r²SCAN predicts that tetragonal Ti<sub>4</sub>FeCo<sub>3</sub> in No. 123 has a N(E<sub>F</sub>) of 0.53 per eV per atom.

r²SCAN gives Fe2Co4Ge2C in I4/mmm a N(E<sub>F</sub>) of 0.23 per eV per atom.

r²SCAN gives orthorhombic MgPdAl in No. 62 a N(E<sub>F</sub>) of 0.32 per eV per atom.

r2SCAN+U predicts that tetragonal TlInNpBr<sub>6</sub> in No. 102 has an average Bader volume of Tl of 34.1 Å^3, an average Bader volume of In of 32.1 Å^3, an average Bader volume of Np of 19.8 Å^3 and an average Bader volume of Br of 42.3 Å^3.

r²SCAN predicts that cubic ScZrCo<sub>2</sub> in No. 225 has an average net Bader charge per Sc atom of 1.47 e, an average net Bader charge per Zr atom of 1.32 e and an average net Bader charge per Co atom of -1.40 e.

r²SCAN gives monoclinic Zr<sub>2</sub>(PO<sub>4</sub>)<sub>2</sub>(SO<sub>4</sub>) in No. 9 an average net Bader charge per Zr atom of 2.83 e, an average net Bader charge per P atom of 3.92 e, an average net Bader charge per S atom of 4.18 e and an average net Bader charge per O atom of -1.47 e.

r²SCAN predicts that LaIrAl3 in I4mm has an ε″ (interband, 0.5 eV) of 69, an ε″ (interband, 0.75 eV) of 65, an ε″ (interband, 1 eV) of 40, an ε″ (interband, 1.25 eV) of 24, an ε″ (interband, 1.5 eV) of 22 and an ε″ (interband, 2 eV) of 16.

r²SCAN predicts that tetragonal ScMg<sub>5</sub>Ag<sub>4</sub> in No. 123 has a volume of 19.1 Å³ per atom.